At the DFT (r2SCAN) level, Ca2AgAu3Ge2S8 in P2 shows an Ag–neighbour distance averaged over the 5 closest atoms of 2.828 Å and an Au–neighbour distance averaged over the 5 closest atoms of 2.828 Å.